First-principles data

- Sr₃Ga₂Si₂ (Immm): r2SCAN meta-GGA net magnetic moment μ 0.0 μB per atom
- KCu₂F₅ (Cmmm): r2SCAN meta-GGA net magnetic moment μ 0.0 μB per atom
- B₆O (R3̄m): r2SCAN meta-GGA net magnetic moment μ 0.0 μB per atom
- Tl₂InSb (P4/nmm): r2SCAN meta-GGA net magnetic moment μ 0.0 μB per atom